DFT results

PBEsol gives an adsorbed Sb monomer at a type-B step (triangular microfacet) on Ag(111) (remark: the same calculation in r2SCAN+rVV10 missed its lab check on barriers) a migration barrier on the upper terrace, by hopping of 0.050 eV, a step-edge diffusion barrier (hopping along the step's foot) of 0.427 eV, an Ea for step descent by hopping (initial state at the upper step edge) of 0.681 eV, an Ehrlich–Schwöbel barrier via hopping (saddle-point energy at the step minus that on the terrace) of 0.632 eV, a step-down diffusion barrier via atomic exchange, relative to the upper-edge site of 0.069 eV and an ES barrier for descent by exchange, E_saddle(step) − E_saddle(terrace) of 0.020 eV. RPBE predicts that a single Hf adatom at a type-A step edge (square microfacet) of Os(0001) (remark: the same calculation in r2SCAN+rVV10 missed its lab check on barriers) has a migration barrier on the upper terrace, by hopping of 0.387 eV, a step-edge diffusion barrier (hopping along the step's foot) of 0.769 eV, an Ea for step descent by hopping (initial state at the upper step edge) of 0.724 eV, an Ehrlich–Schwöbel barrier via hopping (saddle-point energy at the step minus that on the terrace) of 0.611 eV, a step-down diffusion barrier via atomic exchange, relative to the upper-edge site of 0.917 eV and an ES barrier for descent by exchange, E_saddle(step) − E_saddle(terrace) of 0.803 eV. PBEsol predicts that a single Ni atom adsorbed at a close-packed step of Rh(100) (remark: the same calculation in r2SCAN+rVV10 missed its lab check on barriers) has a migration barrier on the upper terrace, by hopping of 0.872 eV, a step-edge diffusion barrier (hopping along the step's foot) of 0.707 eV, an Ea for step descent by hopping (initial state at the upper step edge) of 1.163 eV, an Ehrlich–Schwöbel barrier via hopping (saddle-point energy at the step minus that on the terrace) of 0.338 eV, a step-down diffusion barrier via atomic exchange, relative to the upper-edge site of 1.139 eV and an ES barrier for descent by exchange, E_saddle(step) − E_saddle(terrace) of 0.315 eV. r2SCAN+rVV10 gives a single Ru adatom at an A step (with a square microfacet), with Ta in every third site of its edge, of Ru(0001) (remark: this method missed its lab check on barriers; the slab's magnetism may be an artefact; the added element's arrangement is assumed) a migration barrier on the upper terrace, by hopping of 0.487 eV, an Ea for step descent by hopping (initial state at the upper step edge) of 1.029 eV and an Ehrlich–Schwöbel barrier via hopping (saddle-point energy at the step minus that on the terrace) of 0.436 eV.